{"formula": "ZrMg", "sg": "R-3m, #166", "case": "(11-20)-oriented surface, slab thickness = 6.1 Å", "xc": "optB88-vdW", "remark": "doubtful: it includes the strain energy of another functional's geometry", "surface energy γ [J m⁻²]": 1.36}
{"formula": "AgNi", "sg": "P-6m2, #187", "case": "(11-20)-oriented surface, slab thickness = 5.4 Å", "xc": "GGA-PBEsol", "surface energy γ [J m⁻²]": 1.45}
{"formula": "Mo2Cr", "sg": "I4/mmm", "case": "(110) surface, 6.5 Å film", "xc": "GGA-PBEsol", "remark": "doubtful", "surface energy γ [J m⁻²]": 3.30}
{"formula": "CsCNO", "sg": "Pnma, #62", "case": "(100)-oriented surface, slab thickness = 11.7 Å", "xc": "PBE+D4", "remark": "doubtful: it includes the strain energy of another functional's geometry", "surface energy γ [J m⁻²]": 0.15}
{"formula": "In3ScC3", "sg": "P-6m2, #187", "case": "(11-20)-oriented surface, slab thickness = 3.8 Å", "xc": "PET-OMat-S (machine-learned potential)", "surface energy γ [J m⁻²]": 0.37}
{"formula": "rock-salt potassium fluoride", "case": "(001)-oriented surface, slab thickness = 10.6 Å", "xc": "GGA-PBE", "remark": "doubtful: it includes the strain energy of another functional's geometry", "surface energy γ [J m⁻²]": 0.15}
{"formula": "tetragonal lithium indium oxide", "case": "(001)-oriented surface, slab thickness = 4.6 Å", "xc": "GGA-PBEsol", "surface energy γ [J m⁻²]": 0.88}
{"formula": "MoWGeSi3", "sg": "Amm2, #38", "case": "(010)-oriented surface, slab thickness = 6.9 Å", "xc": "PET-OMat-S (machine-learned potential)", "surface energy γ [J m⁻²]": 1.87}
{"formula": "thortveitite (Sc2Si2O7)", "sg": "C2/m", "case": "(110) surface, 5.0 Å film", "xc": "rigid-ion Morse (force field)", "surface energy γ [J m⁻²]": 1.20}
{"formula": "Bi2Fe2CuAu", "sg": "P-4m2, #115", "case": "(001)-oriented surface, slab thickness = 15.2 Å", "xc": "GGA-PBE", "surface energy γ [J m⁻²]": 0.45}
{"formula": "B2NP", "sg": "R3m", "case": "(11-20) surface, 8.7 Å film", "xc": "rVV10", "remark": "doubtful: it includes the strain energy of another functional's geometry", "surface energy γ [J m⁻²]": 0.60}
{"formula": "ScLi6Na", "sg": "R-3m, #166", "case": "(10-10)-oriented surface, slab thickness = 7.2 Å", "xc": "PET-OMat-S (machine-learned potential)", "surface energy γ [J m⁻²]": 0.42}
{"formula": "NiRuSi2", "sg": "P2_1, #4", "case": "(001)-oriented surface, slab thickness = 13.7 Å", "xc": "GGA-PBE", "remark": "doubtful: it includes the strain energy of another functional's geometry", "surface energy γ [J m⁻²]": 1.82}
{"formula": "cerium monosulfide", "sg": "Fm-3m, #225", "case": "(110)-oriented surface, slab thickness = 16.1 Å", "xc": "r²SCAN", "surface energy γ [J m⁻²]": 1.33}
{"formula": "Ga2AsP", "sg": "Cm, #8", "case": "(010)-oriented surface, slab thickness = 11.7 Å", "xc": "r²SCAN", "remark": "doubtful: it includes the strain energy of another functional's geometry", "surface energy γ [J m⁻²]": 0.72}
{"formula": "CsNiCl3-type cesium cadmium bromide", "case": "(10-10)-oriented surface, slab thickness = 19.8 Å", "xc": "GGA-PBEsol", "surface energy γ [J m⁻²]": 0.08}